Within PBEsol, BaB2GeO6 (R-3, no. 148) is found to have a bulk modulus B_0 of 119 GPa.
Within MACE-MPA-0 (machine-learned potential), Pd5Sn (R32, no. 155) is found to have a bulk modulus B_0 of 148 GPa.
Within PET-OMat-S (machine-learned potential), Fe4Al3Si (P4/mmm, no. 123) is found to have a bulk modulus B_0 of 179 GPa.
SrPt2Ga3 (P6/mmm, no. 191) was studied in HSE06, where its bulk modulus B_0 equals 104 GPa.
Within PBEsol, AgCu5 (P4/mmm, no. 123) is found to have a bulk modulus B_0 of 156 GPa.
CsKIn2Cl6 (R3, no. 146) was studied in MACE-MPA-0 (machine-learned potential), where its bulk modulus B_0 equals 16 GPa.
Within PBEsol, CsLiTe (P4/nmm) is found to have a bulk modulus B_0 of 17 GPa.
Within PBEsol, Sr2ZrTiN4 (P4mm, no. 99) is found to have a bulk modulus B_0 of 122 GPa.
chalcopyrite MgSnP2 was studied in PBEsol, where its bulk modulus B_0 equals 61 GPa.
Zr4N (Pm-3m) was studied in PET-OMAD-S (machine-learned potential), where its bulk modulus B_0 equals 131 GPa.
KCoTe2 (R3m) was studied in LDA, where its bulk modulus B_0 equals 50 GPa.
Within PET-OMat-S+D3(BJ) (machine-learned potential), Cd3Hg2SeTe4 (I-4m2) is found to have a bulk modulus B_0 of 40 GPa.
RePd2PtO6 (Cmmm, no. 65) was studied in HSE06 (remark: doubtful: it relaxed to a cell whose proportions differ from the given one's by over 8%), where its bulk modulus B_0 equals 210 GPa.
CsZnSbCl6 (P312, no. 149) was studied in PET-OMat-S (machine-learned potential), where its bulk modulus B_0 equals 14 GPa.
Ba4Zn (I4/mmm, no. 139) was studied in PET-OMAD-S (machine-learned potential), where its bulk modulus B_0 equals 10 GPa.
ScAg2Ga (P4/mmm, no. 123) was studied in HSE12, where its bulk modulus B_0 equals 79 GPa.